Calculated properties

With scalar-relativistic CCSD(T), we obtain for a single gas-phase pair of neutral W and Pb atoms (lowest state found, head-on (180° c.m. scattering), c.m. energies) (remark: not checked against measurements) an apsis of the collision at 300 eV of 1.034 angstrom.
With scalar-relativistic Hartree-Fock, we obtain for a single gas-phase pair of neutral O and La atoms (lowest state found, head-on (180° c.m. scattering), c.m. energies) (remark: not checked against measurements) an apsis of the collision at 1000 eV of 0.4772 angstrom.
Calculations on an isolated pair of neutral H and Au atoms (lowest electronic state found, head-on collision, by centre-of-mass energy) with scalar-relativistic LDA (remark: not checked against measurements) yield an apsis of the collision at 1000 eV of 0.2261 angstrom and an apsis of the collision at 3000 eV of 0.1319 angstrom.
Calculations on a single gas-phase pair of neutral Zn and Sr atoms (lowest state found, head-on (180° c.m. scattering), c.m. energies) with scalar-relativistic MP2 (remark: not checked against measurements; less sure, as one determinant describes the pair poorly) yield an apsis of the collision at 10 eV of 1.731 angstrom and an apsis of the collision at 30 eV of 1.371 angstrom.
With scalar-relativistic CCSD(T), we obtain for a single gas-phase pair of neutral Tc and Ag atoms (lowest state found, head-on (180° c.m. scattering), c.m. energies) (remark: not checked against measurements) an apsis of the collision at 1 eV of 2.078 angstrom, an apsis of the collision at 3 eV of 1.937 angstrom, an apsis of the collision at 100 eV of 1.160 angstrom, an apsis of the collision at 300 eV of 0.923 angstrom and an apsis of the collision at 1000 eV of 0.695 angstrom.
Calculations on an isolated pair of neutral Hg atoms (lowest electronic state found, head-on collision, by centre-of-mass energy) with scalar-relativistic LDA (remark: not checked against measurements) yield an apsis of the collision at 1000 eV of 0.803 angstrom and an apsis of the collision at 3000 eV of 0.602 angstrom.
With scalar-relativistic PBE0, we obtain for a single gas-phase pair of neutral V and Y atoms (lowest state found, head-on (180° c.m. scattering), c.m. energies) (remark: not checked against measurements) an apsis of the collision at 1000 eV of 0.574 angstrom and an apsis of the collision at 3000 eV of 0.3949 angstrom.
Calculations on a single gas-phase pair of neutral V and Lu atoms (lowest state found, head-on (180° c.m. scattering), c.m. energies) with scalar-relativistic MP2 (remark: not checked against measurements; less sure, as one determinant describes the pair poorly; far from CCSD(T), as second order isn't enough) yield an apsis of the collision at 1 eV of 1.685 angstrom and an apsis of the collision at 3 eV of 1.605 angstrom.
Calculations on a single gas-phase pair of neutral Ca and Os atoms (lowest state found, head-on (180° c.m. scattering), c.m. energies) with scalar-relativistic MP2 (remark: not checked against measurements; lacks spin-orbit coupling, which matters here; far from CCSD(T), as second order isn't enough) yield an apsis of the collision at 3 eV of 1.698 angstrom, an apsis of the collision at 10 eV of 1.502 angstrom and an apsis of the collision at 30 eV of 1.307 angstrom.
Calculations on an isolated pair of neutral Cr and Ni atoms (lowest electronic state found, head-on collision, by centre-of-mass energy) with scalar-relativistic MP2 (remark: not checked against measurements; far from CCSD(T), as second order isn't enough) yield an apsis of the collision at 30 eV of 1.124 angstrom.
Calculations on a single gas-phase pair of neutral I and Ba atoms (lowest state found, head-on (180° c.m. scattering), c.m. energies) with scalar-relativistic ωB97M-V (remark: not checked against measurements) yield an apsis of the collision at 1 eV of 2.316 angstrom, an apsis of the collision at 3 eV of 2.217 angstrom, an apsis of the collision at 10 eV of 2.006 angstrom, an apsis of the collision at 30 eV of 1.725 angstrom, an apsis of the collision at 100 eV of 1.356 angstrom and an apsis of the collision at 300 eV of 1.039 angstrom.
Calculations on a single gas-phase pair of neutral Si and Rb atoms (lowest state found, head-on (180° c.m. scattering), c.m. energies) with scalar-relativistic r2SCAN (remark: not checked against measurements) yield an apsis of the collision at 1 eV of 2.205 angstrom, an apsis of the collision at 3 eV of 1.963 angstrom, an apsis of the collision at 10 eV of 1.637 angstrom, an apsis of the collision at 30 eV of 1.346 angstrom, an apsis of the collision at 100 eV of 1.031 angstrom and an apsis of the collision at 300 eV of 0.744 angstrom.
Calculations on a single gas-phase pair of neutral C and Os atoms (lowest state found, head-on (180° c.m. scattering), c.m. energies) with scalar-relativistic CCSD(T) (remark: not checked against measurements; lacks spin-orbit coupling, which matters here) yield an apsis of the collision at 1 eV of 1.289 angstrom, an apsis of the collision at 3 eV of 1.255 angstrom, an apsis of the collision at 10 eV of 1.169 angstrom, an apsis of the collision at 30 eV of 1.031 angstrom and an apsis of the collision at 100 eV of 0.836 angstrom.
Calculations on a single gas-phase pair of neutral C and S atoms (lowest state found, head-on (180° c.m. scattering), c.m. energies) with scalar-relativistic LDA (remark: not checked against measurements) yield an apsis of the collision at 1000 eV of 0.3014 angstrom.
Calculations on an isolated pair of neutral La and Bi atoms (lowest electronic state found, head-on collision, by centre-of-mass energy) with scalar-relativistic r2SCAN (remark: not checked against measurements; r2SCAN's free La atom has a configuration that isn't the lowest in CCSD(T); lacks spin-orbit coupling, which matters here) yield an apsis of the collision at 1 eV of 2.255 angstrom, an apsis of the collision at 3 eV of 2.158 angstrom, an apsis of the collision at 10 eV of 1.953 angstrom, an apsis of the collision at 30 eV of 1.687 angstrom and an apsis of the collision at 100 eV of 1.353 angstrom.
With scalar-relativistic MP2, we obtain for a single gas-phase pair of neutral Re and Hg atoms (lowest state found, head-on (180° c.m. scattering), c.m. energies) (remark: not checked against measurements; lacks spin-orbit coupling, which matters here; less sure, as one determinant describes the pair poorly) an apsis of the collision at 10 eV of 1.871 angstrom and an apsis of the collision at 30 eV of 1.583 angstrom.
With scalar-relativistic r2SCAN, we obtain for a single gas-phase pair of neutral Al and Nb atoms (lowest state found, head-on (180° c.m. scattering), c.m. energies) (remark: not checked against measurements) an apsis of the collision at 1 eV of 1.914 angstrom, an apsis of the collision at 3 eV of 1.777 angstrom, an apsis of the collision at 10 eV of 1.542 angstrom, an apsis of the collision at 30 eV of 1.291 angstrom, an apsis of the collision at 100 eV of 1.011 angstrom and an apsis of the collision at 300 eV of 0.740 angstrom.
Calculations on an isolated pair of neutral S and Se atoms (lowest electronic state found, head-on collision, by centre-of-mass energy) with scalar-relativistic MP2 (remark: not checked against measurements) yield an apsis of the collision at 1000 eV of 0.515 angstrom.
Calculations on a single gas-phase pair of neutral Kr and Hg atoms (lowest state found, head-on (180° c.m. scattering), c.m. energies) with scalar-relativistic MP2 (remark: not checked against measurements) yield an apsis of the collision at 1000 eV of 0.713 angstrom and an apsis of the collision at 3000 eV of 0.519 angstrom.
With scalar-relativistic MP2, we obtain for a single gas-phase pair of neutral Co and Sb atoms (lowest state found, head-on (180° c.m. scattering), c.m. energies) (remark: not checked against measurements; far from CCSD(T), as second order isn't enough) an apsis of the collision at 1 eV of 1.683 angstrom, an apsis of the collision at 3 eV of 1.642 angstrom, an apsis of the collision at 10 eV of 1.523 angstrom and an apsis of the collision at 30 eV of 1.339 angstrom.
With scalar-relativistic MP2, we obtain for an isolated pair of neutral Sc and Nb atoms (lowest electronic state found, head-on collision, by centre-of-mass energy) (remark: not checked against measurements; far from CCSD(T), as second order isn't enough) an apsis of the collision at 1 eV of 1.666 angstrom, an apsis of the collision at 3 eV of 1.594 angstrom and an apsis of the collision at 10 eV of 1.457 angstrom.
With scalar-relativistic Hartree-Fock, we obtain for an isolated pair of neutral Ne and Kr atoms (lowest electronic state found, head-on collision, by centre-of-mass energy) (remark: the same calculation in r2SCAN missed its lab check on noble gases' repulsion below 80 eV) an apsis of the collision at 1000 eV of 0.4521 angstrom and an apsis of the collision at 3000 eV of 0.2958 angstrom.
Calculations on a single gas-phase pair of neutral Cd and In atoms (lowest state found, head-on (180° c.m. scattering), c.m. energies) with scalar-relativistic Hartree-Fock (remark: not checked against measurements) yield an apsis of the collision at 1000 eV of 0.719 angstrom and an apsis of the collision at 3000 eV of 0.520 angstrom.
With scalar-relativistic MP2, we obtain for an isolated pair of neutral Ne and Bi atoms (lowest electronic state found, head-on collision, by centre-of-mass energy) (remark: not checked against measurements; lacks spin-orbit coupling, which matters here) an apsis of the collision at 1 eV of 2.353 angstrom, an apsis of the collision at 3 eV of 1.988 angstrom, an apsis of the collision at 10 eV of 1.583 angstrom, an apsis of the collision at 30 eV of 1.301 angstrom and an apsis of the collision at 100 eV of 1.026 angstrom.